Task: estimate the r2SCAN result for AgInSe2 (P3m1).
Answer: theoretical band gap Eg 0.0 eV
As measured, AgInSe2 (chalcopyrite, I-42d) has a band gap of 1.24 eV (300 K).

Q: What does PET-OMat-S (machine-learned potential) give for CrMo2N5W2 (P3m1) (P3m1-type order, 14% pairs of dissimilar atoms)?
A: The volume per atom is 10 A^3/atom.

Q: What does SCAN give for FKO3SiSr (P-6m2)?
A: The theoretical direct gap Eg,dir is 3.391 eV.

Q: What does AK13 give for CdS6Se2Zn7 (P3m1)?
A: The effective mass of electrons is 0.30 mₑ.

Task: estimate the PET-OMAD-S (machine-learned potential) result for HfN2Zr (C2/m) (remark: without LO-TO splitting).
Answer: highest-frequency Γ mode without LO–TO splitting 557 1/cm

Q: What does r2SCAN+rVV10+SOC give for GeH3F2NOS (P-1) (at 0.5 GPa) (remark: doubtful)?
A: The directionally averaged hole effective mass (harmonic mean) is 4.272 mₑ.

Q: What does PBEsol give for MnN (I4/mmm) (+2% (001) biaxial strain)?
A: The out-of-plane strain ε⊥ for the (001) orientation is -0.885 %.

Q: What does PET-MAD-S 1.6+D3(BJ) (machine-learned potential) give for Mg5ZnS4Te2 (P3m1)?
A: The min. optical phonon freq. at Γ (imag. as negative) is 25.80 1/cm.

Q: What does r2SCAN give for CrN6TiZr4 (C2/m)?
A: The cell parameter a is 12.48 Å, the b-axis lattice constant is 3.128 Å, the cell parameter along the c axis is 7.437 Å, the D_calc is 6.576 g/cm^3, the average nearest-neighbor distance ⟨dNN⟩ is 2.014 Å and the lattice angle β of the conventional cell is 107.3 degrees.

Q: What does PBEsol give for Mo5NbTi4 (P4/mmm)?
A: The density of electronic states g(E) within roughly 0.2 eV on either side of the Fermi level is 1.404 states/eV per atom.

Q: What does r2SCAN give for hexagonal SnTi3 ([0001] axis strained uniaxially by +1.5%)?
A: The average lateral strain is -0.339 %.

Q: What does r2SCAN give for AsLaSbY (R3m)?
A: The volume per atom is 30 A^3/atom.